Crystal & Symmetry & Case & Theory & Remark & Enthalpy of formation [eV atom⁻¹] \\
\hline
LiFeI₄ & C2/m, no. 12 & two-dimensional crystal, 1 ML & vdW-DF2 & doubtful: it includes the strain energy of another functional's geometry & -0.75 \\
Fe₂Ni₄LiZnAl₄ & Pm, no. 6 & - & MACE-MPA-0 (machine-learned potential) & - & -0.37 \\
In2NSb & R3m & - & DFT-PBEsol & - & 0.28 \\
HFeSe2 & Pnnm & - & DFT (LDA) & doubtful: it includes the strain energy of another functional's geometry & -0.24 \\
Cs₄Pb₄BrCl₁₁ & Pm, no. 6 & - & DFT (LDA) & - & -1.69 \\
Na₄MnFeCl₈ & P2/m, no. 10 & - & DFT-PBEsol & - & -1.43 \\
GaAl₂P₂As & P3m1, no. 156 & - & DFT-PBE & doubtful: it includes the strain energy of another functional's geometry & -0.51 \\
MgTiB₄ & Immm, no. 71 & - & PET-MAD-S 1.6 (machine-learned potential) & - & -0.62 \\
Ag₈SO₃ & F4̄3m, no. 216 & - & DFT (LDA) & - & -0.03 \\
ZrGe₂O₆ & C222, no. 21 & - & DFT-PBEsol & - & -2.16 \\
MgZnCd₃O₅ & Cm, no. 8 & - & PBE+D3 & doubtful: it includes the strain energy of another functional's geometry & -1.40 \\
Ga₂BAs₃ & P3m1, no. 156 & - & PBE+D3(BJ) & doubtful: it includes the strain energy of another functional's geometry & -0.03 \\